Calculated properties

## monoclinic hafnium oxide in No. 14, ruthenium interstitial defect (Ru<sub>i</sub>), charge -1, spin 1/2, about C1 symmetry, nucleus: Hf with 7 O at 2.06 to 2.32 Å and 1 Ru at 2.68 Å, 2.68 Å from the atom with the most spin
r2SCAN on HSE06 geometries results
remark: hardly checked against measurements for such a metal; this charge is never the stable one; the isotropic part lacks core polarization
isotropic hyperfine coupling constant of ¹⁷⁷Hf: 8.69 MHz
dipolar ¹⁷⁷Hf hyperfine coupling constant T (A∥ = a<sub>iso</sub> + 2T): 1.49 MHz